First-principles data

BP [Fm-3m] | PBEsol+D3(BJ) | D(E) averaged from about 0.2 eV below to about 0.2 eV above EF 0.374 states/eV per atom | avg. Fermi velocity vF 10.82 10⁵ m/s | total energy per atom referenced to the wurtzite (B4) structure 927.8 meV/atom
MgZnSe2 [R-3m, No. 166] | PET-MAD-S 1.6 (machine-learned potential) | B0 71 GPa
wurtzite ZnO, (0001)-plane biaxial strain: +2.4% | PBEsol | arithmetic mean of the Voigt and Reuss shear moduli 40.82 GPa | isotropic Young's modulus in the Voigt–Reuss–Hill (VRH) scheme 111.0 GPa | elastic tensor component C11 196.2 GPa | elastic tensor component C12 113.3 GPa | elastic tensor component C13 99.70 GPa [expt.: unstrained ZnO (P63mc): shear modulus 45.6 GPa (polycrystal, 298 K, density 5700 kg/m3, read from graph); unstrained ZnO (hexagonal, P63mc): Young's modulus 122 GPa (293 K, polycrystal average from single-crystal data); unstrained ZnO (zincite, P63mc): C11 209.7 GPa (single crystal, 298 K), C12 121.1 GPa (single crystal, 298 K), C13 104 GPa (single crystal, 298 K)]
BGaP2 [P-4m2, No. 115] | PET-OMAD-S (machine-learned potential) | atomic volume 15 Å^3/atom
IrCu [P4/mmm] | PBE | formation energy per atom 0.3 eV/atom
TiP [P6_3/mmc, No. 194] | r2SCAN | out-of-plane (c-axis) ρλ product 8.526 10⁻¹⁶ Ω m²
CdZnSe2 [P-4m2, No. 115] | PBE | me* 0.08 m₀
InGaN2 [P-4m2] | PBEsol | atomic volume 13 Å^3/atom